crystal & symmetry & method & remark & energy of mixing from NbRh and NbCo in the Pmma structure [meV/atom] \\
\hline
Nb$_4$CoRh$_3$ & Fmm2 & SevenNet-l3i5 (machine-learned potential) & doubtful: the cell and its end members may not have kept one structure & 21.40 \\
Nb4Co3Rh & Fmm2 & r²SCAN+rVV10 & doubtful: the cell and its end members may not have kept one structure & 31.17 \\
Nb2CoRh & C2/m & DFT-PBEsol & doubtful: the cell and its end members may not have kept one structure & 33.55 \\